First-principles data

LaSc2S4 (Cmcm, orthorhombic) / r2SCAN / crystal density 3.98 g cm⁻³ / energy above the convex hull of competing phases 3 meV atom⁻¹ / cohesion energy 5.71 eV atom⁻¹ / DOS at EF 0.33 per eV per atom